{"compound": "Mo2FeAl4B2", "space_group": "Pmmn", "method": "r2SCAN", "V/N [A^3/atom]": 12.0}
{"compound": "ordered Mg0.125Cd0.875Te2", "space_group": "R-3", "method": "r2SCAN+rVV10", "V/N [A^3/atom]": 30.6}
{"compound": "Mo6OsGe", "space_group": "Pm-3", "method": "r2SCAN", "V/N [A^3/atom]": 15.2}
{"compound": "Ba3CdCo2O6", "space_group": "Pnma", "method": "r2SCAN+U", "V/N [A^3/atom]": 16.3}
{"compound": "MnNi4Al2Si", "space_group": "R-3m", "method": "r2SCAN", "V/N [A^3/atom]": 11.6}
{"compound": "AgAu4I3Br2", "space_group": "C2221", "method": "HSEsol", "V/N [A^3/atom]": 32.0}
{"compound": "Nb2Ni", "space_group": "Fmmm", "method": "r2SCAN", "V/N [A^3/atom]": 15.4}
{"compound": "BaCd4Se2S3", "space_group": "P-4m2", "method": "r2SCAN+rVV10", "V/N [A^3/atom]": 26.7}